Simulation summary

| crystal | system | functional | remark | ΔEB(Ti 2p3/2) relative to the substrate line [eV] |
|---|---|---|---|---|
| clean TiN(100) surface | surface Ti atom (bonded to 5 N, and to C of the adsorbate; 0.2 Å above the adsorbate-free surface's top heavy atom) beside the adsorbed product of the step AlMe2Cl → AlMeCl* + Me*, coverage 0.86 per nm² | PBEsol ΔSCF on r2SCAN+rVV10 geometries | its lab check passed, but had no case like this; the program warned about the relaxation's electronic state; the product may have lower forms | 0.29 |